When RhGa3 (#221) is calculated with LDA (VWN), the density of states within about 0.2 eV of the Fermi level is 0.551 states/eV per atom.